Crystal & Case & Functional & Remark & Result \\
\hline
cleavage of the AlH2–dmap bond of adsorbed AlH2(dmap) on the Al-terminated (10-11) surface of Ni2Al3 & dmap: 1-dimethylamino-2-propoxide & harmonic transition-state theory on RPBE//rev-vdW-DF2 & the surface itself rearranges; the barrier may be too low, as DFT didn't follow the whole path; DFT didn't follow the whole path & log10 k_fwd (s⁻¹) at 200 °C -2.0; log10 k_fwd (s⁻¹) at 300 °C 0.7; log10 k_fwd (s⁻¹) at 400 °C 2.5; log₁₀(k_−1/s⁻¹), reverse step, per site with θ = 1 for each reacting adsorbate, T = 300 °C 1.8; log10 of the reaction probability per gas-surface collision at 300 °C -6.8 \\
splitting of Si2H6* into 2 SiH3* on the ruthenium (0001) facet bearing an acetylacetonate (acac) adlayer of 1.9 ligands per nm² & 1.59 nm² cell, acac: acetylacetonate & r²SCAN+rVV10//rev-vdW-DF2 & the same calculation in rev-vdW-DF2 missed its lab check on clean surfaces' barriers; the barrier may be too high, as the path starts above the reactants' lowest state; an earlier saddle may be higher & E_a,app (from the gas-phase reactant) -4.40 eV \\